First-principles data

Q: What does GGA-PBEsol give for orthorhombic tridymite (silica) (C222_1) (ε_[010] = +4.5%, uniaxial)?
A: The strain energy per atom is 5.957 meV/atom and the stress along the uniaxial loading direction (positive for tension) is 3.258 GPa.

Q: What does GGA-PBE give for ScNi2 (Fd-3m) (-1% biaxial strain in the (001) plane)?
A: The D(E) averaged from about 0.2 eV below to about 0.2 eV above EF is 0.765 states/eV per atom, the strain energy per atom is 1.749 meV/atom and the average in-plane normal stress (+ tensile, − compressive) is -2.051 GPa.

Q: What does LDA give for α-germanium selenide (-3% isotropic strain within the (100) plane)?
A: The strain energy per atom is 14.25 meV/atom and the average in-plane normal stress (+ tensile, − compressive) is -3.761 GPa.

Task: estimate the revPBE result for a 2D slab of SnHfSe4.
Answer: E_vac − EF 5.61 eV